{"compound": "Si", "space_group": "No. 227", "system": "positive (interstitial-type) Frank partial with an Co interstitial, Burgers vector 1/3⟨111⟩, line along ⟨110⟩, fault plane (111), core structure: 5/7 ring, with every atom fourfold, one defect per 15.4 Å of line", "method": "r2SCAN meta-GGA", "remark": "this method missed its lab check", "defect–dislocation interaction energy at E_F = E_g/2 above the VBM, attraction counted as positive, charge 0 at the core and +1 in bulk [eV]": 0.84, "segregation energy to the dislocation for charge state 0, sign chosen so that positive means attraction [eV]": 1.00}